We ran PBEsol on HSE06 geometries on interstitial Fe in 4H-SiC (P63mc) (4H polytype, charge 0, spin 1, about C3v symmetry, nucleus: C with 1 Fe at 1.83 Å and 4 Si at 1.84 to 2.05 Å, 1.83 Å from the atom with the most spin) and found that its isotropic HFCC for ¹³C is -0.13 MHz, its ¹³C anisotropic hyperfine parameter b (A∥ = a + 2b) is -6.00 MHz and its Voronoi atomic spin population ρ is 0.313 electrons.